1. ordered Cs0.5Rb0.5CN (#25): MACE-MPA-0 (machine-learned potential) volume per atom 29.0 A^3/atom
2. AlW2Mo5 (#139): LDA density of states within about 0.2 eV of the Fermi energy 0.689 states/eV per atom
3. Fe2CoGe (#123): PBEsol lowest ω_opt(Γ) (< 0 if imaginary) 155.1 cm^-1
4. MgLaAu2Zn2 (#164): SevenNet-0 (machine-learned potential) volume per atom 20.8 A^3/atom
5. Li2CdSnBr6 (#146): r2SCAN+D3(BJ) calculated E_gap 2.82 eV
6. RbBrF2 (#194), +2% equibiaxial strain in (0001): HSE06 volume per atom 28.5 A^3/atom
7. ZnSiO3 (R-3c): r2SCAN average electron effective mass 0.34 m₀
8. InB5P3Sb3 (#156): r2SCAN (remark: without LO-TO splitting) highest Γ-point phonon frequency 783 cm^-1
9. ordered LiSn0.5Ge0.5SeS (#8): WC (remark: doubtful: it includes the strain energy of another functional's geometry) formation enthalpy -0.74 eV per atom
10. MgScCo2Ni2 (Imm2): PBEsol density of states within about 0.4 eV of the Fermi energy 1.048 states/eV per atom, spin polarization near the Fermi level -34.77 %, G_VRH 75.20 GPa, modulus of elasticity (Hill average) 193.2 GPa, largest normal-mode wavenumber at the simulation cell's Brillouin-zone center 350.1 cm^-1, highest spin magnetic moment among all atomic sites 1.023 Bohr magnetons
11. Sn7Ge (Cm), at 4 GPa: r2SCAN density of states within about 0.2 eV of the Fermi energy 0.042 states/eV per atom
12. Na2SnCl6 (P-31m): PBEsol calculated E_gap 2.33 eV
13. SrCuO2 (Cmcm), -3% biaxial strain in the (010) plane, other dimensions held: PBEsol lowest ω_opt(Γ) (< 0 if imaginary) 75.92 cm^-1
14. ordered GaP0.8Sb0.2 (#160), at 1.5 GPa: HSE06 calculated min. direct gap 0.672 eV
15. TiMoS4 (#160), -2.4% uniaxial deformation along [1-100]: r2SCAN+D3(BJ) calculated E_gap 0.00 eV
16. ordered Sc0.5Al0.5N (#160), +3% equibiaxial strain in (0001): BEEF-vdW volume per atom 13.2 A^3/atom